Simulation summary

According to GGA-PBEsol, Ta4W5 intermetallic (I4/mmm, tetragonal) has an atomic volume of 16.4 Å3/atom.
At the GGA-PBEsol level, Ta4Nb3 intermetallic (P6/mmm, hexagonal) shows an atomic volume of 18.0 Å3/atom.
According to GGA-PBEsol, Fe3Ru5Co2Ni4 intermetallic (Amm2, orthorhombic) (remark: doubtful) has an atomic volume of 11.5 Å3/atom.
At the optB88-vdW level, Al5AsTe2Se2 (Immm, orthorhombic) shows an atomic volume of 22.4 Å3/atom.
At the MACE-MPA-0 (machine-learned potential) level, KYSiSe4 (P2_1, monoclinic) shows an atomic volume of 29.2 Å3/atom.
According to GGA-PBEsol, the titanium palladium silicide TiPdSi (P-62m, hexagonal) has an atomic volume of 14.5 Å3/atom.
According to r2SCAN+rVV10, Mg3Rh2NiIn3 intermetallic (P-62m, hexagonal) has an atomic volume of 17.2 Å3/atom.
At the HSE level, delafossite ScAgO2 shows an atomic volume of 13.8 Å3/atom.
At the GGA-PBEsol level, CaNi4Sn2 (I4/mcm) shows an atomic volume of 16.0 Å3/atom.
At the MACE-MPA-0 (machine-learned potential) level, Ga3BN3P (P3m1) shows an atomic volume of 11.9 Å3/atom.
According to PET-MAD-S 1.6 (machine-learned potential), Au4Li3 intermetallic (Immm, orthorhombic) has an atomic volume of 15.6 Å3/atom.
According to r²SCAN, FeCo3Ni3 intermetallic (P6_3/m, hexagonal) has an atomic volume of 10.7 Å3/atom.
According to PET-MAD-S 1.6 (machine-learned potential), ordered Ba0.5Sr0.25Ca0.25 (F-43m, cubic) has an atomic volume of 55.4 Å3/atom.
According to SevenNet-l3i5 (machine-learned potential), Pt4Au5 intermetallic (I4/mmm, tetragonal) has an atomic volume of 17.0 Å3/atom.
According to r²SCAN, MgCe6Sn intermetallic (P4/mmm, tetragonal) (remark: doubtful) has an atomic volume of 28.7 Å3/atom.
According to r²SCAN, Mg2RhIn intermetallic (Cmcm, orthorhombic) has an atomic volume of 17.6 Å3/atom.